DFT results

We ran r2SCAN meta-GGA on the (10-11) surface plane of Co7Ge4 (space group P-6m2) (top layer Co, then Ge and 2 Co and, on the other side, top layer Ge, then Co) and found that its mean surface energy is 1.60 J/m² and its mean tensile surface stress averaged over directions is 0.9 N/m. When the (001) surface plane of InPd2Sr2 (space group C2/c) (top layer In, then Sr and, on the other side, top layer Sr, then 2 Pd) is calculated with r2SCAN meta-GGA, the mean surface energy is 0.90 J/m² and the mean tensile surface stress averaged over directions is 1.0 N/m. We ran r2SCAN meta-GGA on the (102) surface plane of defect chalcopyrite Ga2Se4Zn (top layer ZnGa2Se3, then Se and, on the other side, top layer Se, then ZnGa2Se3) and found that its mean surface energy is 0.52 J/m², its filled surface states above valence top is 0.57 eV and its mean tensile surface stress averaged over directions is 0.1 N/m. We ran r2SCAN meta-GGA on the (10-11) surface of Ni3Pt4 (space group R3) (ending in Ni over Pt, Pt, Pt, Ni and Pt and, on the other side, ending in Ni over Pt, Ni and Pt) and found that its mean surface energy is 2.11 J/m² and its mean tensile surface stress averaged over directions is 1.4 N/m.